Computed values

- In₃Ga₃P₂As₄ (#156): PET-MAD-S 1.6 (machine-learned potential) volume 24.7 Å³/atom
- V6Ru7 (R-3m), +1.5% uniaxial strain along [0001]: r²SCAN volume 13.5 Å³/atom
- KMgBiBr₆ (#149), P = 3 GPa: rSCAN volume 30.6 Å³/atom
- Sc₃HfAg₄ (#123): r²SCAN volume 19.8 Å³/atom
- Pb₃HgSe₂Te₂ (#38): PBEsol volume 30.8 Å³/atom
- AuGe4 (Ccce), -1.2% biaxial strain in the (010) plane: r²SCAN volume 18.9 Å³/atom
- W₃Mo₂Ru₃ (#6), P = 15 GPa: PBEsol volume 14.2 Å³/atom
- Hf₃Zr₆Ti₃Fe₂Se₄ (#157): CHGNet 0.3.0 (machine-learned potential) volume 18.6 Å³/atom
- Ti₂Ta₃V₃ (#71), P = 5 GPa: PET-OMat-S (machine-learned potential) volume 15.7 Å³/atom
- La₂Rh₄FeAs₃ (#115): r²SCAN volume 18.3 Å³/atom
- Sr₂Ni₃O₈ (#12): HSE06 volume 12.0 Å³/atom
- Bi12HfO20 (I23): MACE-MPA-0 (machine-learned potential) volume 17.1 Å³/atom